Formula & Theory & Result \\
\hline
fourfold-coordinated Cl adjacent to Sn and Al in Y$_2$O$_3$ at Δμ(O) = −4 eV & VASP (PBEsol, Makov-Payne) & relaxation energy of the first electron 1.17 eV; optical depth of the first electron 2.81 eV; correlation energy U -0.378 eV \\
4-coordinated vacancy neighboring one dopant atom in Y-doped polar HfO$_2$ for Δμ(O) = −4.5 eV & VASP (PBEsol, Makov-Payne) & relaxation energy of the first electron 1.15 eV; optical depth of the first electron 2.83 eV \\
fourfold vacancy in ZrO2 at Δμ(O) = −2 eV & VASP (PBEsol, Makov-Payne) & relaxation energy of the first electron 0.976 eV; optical depth of the first electron 2.40 eV; correlation energy U 0.334 eV; binding energy 0.000 eV \\